First-principles data

compound, space group, method, magnetic moment [μ_B/atom]
Zn2NI, Pnma, DFT (r2SCAN), 0.00
PbZnTe2, P3m1, r2SCAN+rVV10, 0.00
Na4ZnP2, R-3m, r2SCAN+rVV10, 0.00
Li3NbS4, I-42m, DFT (r2SCAN), 0.00
GeBr5Cl, P1, rev-vdW-DF2, 0.00
Tl2LaTe3, P-3m1, r2SCAN+rVV10, 0.00
SrIrH7, P2_12_12_1, DFT (r2SCAN), 0.00
YMg3Al5Si3N12, P1, DFT (r2SCAN), 0.00
RbBaP, Pnma, r2SCAN+rVV10, 0.00
NBrO3, Cm, r2SCAN+D4, 0.00
CeZr2O6, Pca2_1, DFT (r2SCAN), 0.00
SrTl2Pb, P4/mmm, DFT (r2SCAN), 0.00
gamma-Nb4N3, -, DFT (r2SCAN), 0.00
Rb2CuRhBr6, I4/m, r2SCAN+rVV10, 0.00
CaPd3P, P4/nmm, DFT (r2SCAN), 0.00
Na2Pd4CdIn, P4/mmm, DFT (r2SCAN), 0.00
Ti2CN, I4_1/amd, DFT (r2SCAN), 0.00
ThSnSe, I4/mmm, DFT-PBEsol, 0.00
WTe2, R3m, HSE06+D3, 0.00
Ti2TaRe, I4/mmm, DFT (r2SCAN), 0.00
Co3Si, Fm-3m, DFT (r2SCAN), 1.07
Li2Ni2TiO5, C2, r2SCAN+U, 0.00
RbF2, I4/mmm, DFT (r2SCAN), 0.00
ThNbB4, P6/mmm, DFT-PBEsol, 0.00
BeMn2Si2O7, P-42_1m, DFT (r2SCAN), 0.00
Na3In(PO4)2, P2_1/c, DFT (r2SCAN), 0.00
NH4In2I3, P3m1, rev-vdW-DF2, 0.00
NaLaTi2O6, R32, rev-vdW-DF2, 0.00
YReC, C2/m, r2SCAN+rVV10, 0.00
BaSnH, Cmcm, DFT (r2SCAN), 0.00
LiFeSi, P2_1/m, DFT (r2SCAN), 0.00
C3N, P6/mmm, DFT (r2SCAN), 0.00